{"formula": "ordered Na0.5Li0.5ZnI3", "sg": "Cm, No. 8", "xc": "PET-MAD-S 1.6 (machine-learned potential)", "bulk modulus B [GPa]": 15}
{"formula": "Al5P3As2", "sg": "R3m", "xc": "DFT-PBEsol", "bulk modulus B [GPa]": 81}
{"formula": "PdRu7Si4", "sg": "I-42m", "xc": "DFT-r2SCAN", "bulk modulus B [GPa]": 226}
{"formula": "V6PdSi", "sg": "Pm-3, No. 200", "xc": "DFT-r2SCAN", "bulk modulus B [GPa]": 210}
{"formula": "ScInGaAl", "sg": "Pmmm, No. 47", "xc": "SevenNet-l3i5 (machine-learned potential)", "bulk modulus B [GPa]": 67}
{"formula": "TiRuIrPt", "sg": "Pmmm, No. 47", "xc": "DFT-PBEsol", "bulk modulus B [GPa]": 294}
{"formula": "InGa4P2As3", "sg": "R3m", "xc": "PET-OMat-S (machine-learned potential)", "bulk modulus B [GPa]": 62}
{"formula": "Ti5Al2", "sg": "C2/m, No. 12", "xc": "DFT-HSE06", "bulk modulus B [GPa]": 123}